Lu1 O3 Y1 (P3m1, no. 156) by MACE-MPA-0 (machine-learned potential) -> bulk modulus 155 GPa